First-principles data

Sc on Hf's site near the interface of monoclinic HfO2(001) on amorphous SiO2, 1.1 Å from interface 2 on the m-HfO₂ side, 7-fold O-coordinated site | HISS (remark: one site in one model; involves a charge at which the stack's own anions bond to each other; the same calculation in HSE06 missed its lab check) | transition level above valence band of monoclinic HfO2 (+1/-1) 1.80 eV